- Mg6Ga2N (Fm-3m), (110) surface, ending in half a plane of Mg over Mg2Ga2N: r²SCAN surface formation energy 0.99 J/m^2
- Pd2P2O7 (C2/c), (20-1) facet, O termination above O, a half-occupied layer of Pd, P and O, from the bulk band edges: r²SCAN ionisation energy 7.09 eV
- Tl2SiS3 (P-1), Si self-interstitial: HSE06 (remark: further charges may be stable) (+/0) thermodynamic transition level above the valence band edge 1.83 eV, donor ionization energy (+/0) 0.81 eV
- Ca(H2PO4)2·H2O (P-1), (001) facet, H termination above H and O: r2SCAN+rVV10 cleavage energy 51.2 meV Å⁻², directionally averaged tensile surface stress 0.2 N/m